First-principles data

According to MACE-MPA-0 (machine-learned potential), monoclinic Hf1 P6 Sc3 Zr2 (space group C2/m) has a polycrystalline shear modulus in the Voigt-Reuss-Hill approximation of 81.85 GPa, a VRH Young's modulus of 196.8 GPa, a maximum phonon frequency at Γ (simulation cell) of 347.9 1/cm, a ΔE_mix vs. R-3m ScHfP2 and R-3m ScZrP2 of 0.174 meV atom⁻¹, a Poisson's ratio (Voigt–Reuss–Hill average) of 0.202 and an aggregate compressional wave velocity V_P of 6.505 km/s.